Calculated properties

crystal  method  remark  200 °C forward rate constant, log10(k/s⁻¹)  300 °C forward rate constant, log10(k/s⁻¹)  400 °C forward rate constant, log10(k/s⁻¹)  300 °C reverse rate constant per site at unit coverages, log10(k/s⁻¹)  log10 of the fraction of gas-phase collisions with the surface that lead to reaction at 300 °C
the reaction BH2Cl* → BH2* + Cl* on Ir(111)  harmonic transition-state theory on optB88-vdW//rev-vdW-DF2  the same calculation in rev-vdW-DF2 missed its lab check on barriers; the barrier may be far too high, as the path may not begin at the reactant's lowest pose; further bonds break past the saddle  2.3  4.3  5.7  3.4  0.0